Computed values

Calculations on an O atom (bonded to 1 In, 1 Ga and 1 Zn; 2.75 Å from the defect) at interstitial H (charge -1; as H on metal; nearest metals Ga at 1.6 Å, Ga at 2.2 Å, In at 2.2 Å, Ga at 2.8 Å and Zn at 3.0 Å) in amorphous InGaZnO4 cooled from the melt at 270 K/ps with LAK on r²SCAN geometries (remark: such values missed their lab check; a learned potential made the glass; usually not the lowest form at this charge; the sign means little, as η is near 1) yield a C_Q(¹⁷O) of 4.52 MHz.
Calculations on an O atom (bonded to 3 In and 1 Ga; 3.40 Å from the defect) at an O vacancy holding one H (charge +1; as H on metal; the missing O was bonded to 3 In and 1 Zn; nearest metals In at 1.9 Å, In at 2.2 Å, In at 2.3 Å, Ga at 3.5 Å and Zn at 3.5 Å) in In-Ga-Zn oxide (amorphous, 2:1:1 metal atomic ratio) with HSE06 on r²SCAN geometries (remark: such values missed their lab check; a learned potential made the glass; includes a lasting rearrangement of the glass) yield a C_Q(¹⁷O) of -2.75 MHz.